Compound & Symmetry & Case & Theory & Remark & (−/2−) charge transition level above the VBM [eV] & (−/2−) charge transition level below the CBM [eV] \\
\hline
SnBe$_{2}$GeAs$_{4}$ & I$\bar{4}$ & Fe$_\text{Sn}$ center & r²SCAN with HSE06 band edges & further charges may be stable & 1.02 & 0.28 \\